Q: What does DFT-r2SCAN give for Ru_i in amorphous La2Si2O7 (charge q = 0, average of all cells) (remark: a learned potential made the glass)?
A: The Bader atomic charge of Ru at the TS of the hop is 0.24 e, the total magnetic moment at the transition state of migration is 1 μ_B, the nearest-neighbour distance of Ru at the migration saddle point is 2.14 angstrom and the deformation energy of the glass at the diffusion transition state is 1.03 eV.

Task: estimate the scalar-relativistic Hartree-Fock result for an isolated pair of neutral Cl and Re atoms (lowest electronic state found, classical scattering by the repulsive part of the potential, by centre-of-mass energy) (remark: not checked against measurements).
Answer: diffusion cross-section Q⁽¹⁾ at E = 100 eV 4.24 Å², diffusion cross-section Q⁽¹⁾ at E = 300 eV 2.61 Å², diffusion cross-section Q⁽¹⁾ at E = 1000 eV 1.39 Å² and diffusion cross-section Q⁽¹⁾ at E = 3000 eV 0.712 Å²

Q: What does ωB97M-V//PBE0-D3(BJ) give for the gas-phase reaction Ir(MeCp)(C2H4)2 → Ir(MeCp)(C2H4) + C2H4 (remark: not checked against measurements)?
A: The bond dissociation enthalpy at 298 K is 197.3 kJ/mol, the free energy change ΔG for the reaction at 298 K, 1 bar is 146 kJ/mol, the free energy change ΔG for the reaction at 500 K, 1 bar is 110 kJ/mol and the free energy change ΔG for the reaction at 700 K, 1 bar is 76 kJ/mol.

Q: What does HSE06-D3(BJ)//r2SCAN+rVV10 give for the reaction SiH4(g) → SiH3* + H* (dissociative adsorption) at two neighbouring top atoms (bare Si and bare Si) on 4H-SiC(0001) with all other sites capped by H (in-plane supercell area 0.98 nm²) (remark: not checked against measurements; its electronic state is in doubt)?
A: The reaction energy ΔE, separated reactants → product is -3.36 eV.

Task: estimate the r2SCAN ΔSCF on r2SCAN+rVV10 geometries result for a surface Zn atom (bonded to 3 O, and to Cl of the adsorbate; 1.4 Å below the adsorbate-free surface's top heavy atom) beside intact adsorbed MoO2Cl2 on hydroxylated (0001) surface of wurtzite ZnO with 5.6 bridging OH groups per nm² (surface coverage 0.92 nm⁻²) (remark: its lab check passed, but had no case like this; the slab has an unscreened polarization field; partly dissociated, with a bond stretched by over 18%; the slab's own field lowers the top's lines by roughly 0.2 eV against the substrate's; its calibration, in a metal, may not carry over; a bond of the surface opens).
Answer: Zn 2p3/2 XPS binding energy referred to the vacuum level of the surface before adsorption and calibrated to a single measured peak 1024.78 eV

Q: What does DD-RSH-CAM give for an interstitial Cr atom in Si2ON2 (Cmc21) (remark: a lower state may be missing; this method missed its lab check on levels)?
A: The FWHM at 300 K of the luminescence from electron capture by a centre of charge +2 is 0.82 eV.

Q: What does r2SCAN+rVV10 give for polar orthorhombic (Pca21) ZrO2 with Ge on 6.25% of the cation sites ((001)-oriented film at +2% epitaxial strain, biaxial, one Zr30Ge2O64 special quasirandom structure, uniform switching through the t-phase)?
A: The average relative displacement of anions and cations on polarization reversal is 0.407 angstrom and the effective charge per anion over the polarisation reversal path is -1.86 e.

Task: estimate the ωB97M-V//r2SCAN+rVV10 result for COS adsorbed on fluorinated monoclinic HfO2(-111), with 18.3 F per nm² (coverage 0.76 per nm², intact) (remark: not checked against measurements; the surface is metastable, as it has a lower form; a bond of the surface opens).
Answer: adsorption energy E_ads (negative = exothermic) -0.44 eV

Task: estimate the r2SCAN+rVV10 result for the etch step SF6(g) → 2 F (each on 1 Si) + SF4 (on 1 Ni), where the SF4 is held only through its F, with no bond from its S to the surface (SF6 breaking its S-F bond) on clean (010) surface of orthorhombic NiSi (Pnma setting with b < a and b < c) (1.13 nm² slab cell) (remark: a structure isn't fully relaxed; the surface is metastable, as it has a lower form).
Answer: zero-point correction to the activation barrier from the adsorbed state -0.13 eV and ΔZPE of the transition state relative to the separated reactants -0.12 eV

Q: What does scalar-relativistic PBE0 give for an isolated pair of neutral O and Ar atoms (lowest electronic state found, relative to the separate atoms) (remark: not checked against measurements)?
A: The V(r = 2.4 Å) is 0.175 eV, the V(r = 2.6 Å) is 0.069 eV and the V(r = 2.8 Å) is 0.022 eV.

Task: estimate the ωB97M-V//ωB97X-D3(BJ) result for the gas-phase dissociation AuMe(C2H4)⁺ → Au(C2H4)⁺ + CH3 (remark: not checked against measurements).
Answer: E_diss at 0 K 1.47 eV

Task: estimate the DFT-r2SCAN result for an In atom (neighbours O at 2.07, 2.12, 2.16, 2.26, 2.29 and 2.52 Å; nearest metal Ga at 2.90 Å; 4.47 Å from the defect) at an O vacancy (charge +1; the missing O was bonded to 3 Ga; nearest metals Ga at 1.6 Å, Ga at 1.8 Å, Ga at 2.1 Å, Ga at 3.2 Å and Ga at 3.9 Å) in a-InGaO (In:Ga = 1:5) (remark: a learned potential made the glass; this form is never the stable one in HSE06).
Answer: spin-up minus spin-down s-electron count in the atomic PAW sphere 0.001 electrons, spin-up minus spin-down p occupancy of the atom's PAW sphere 0.001 electrons and net spin of d character in the atom's projector augmented-wave sphere 0.001 electrons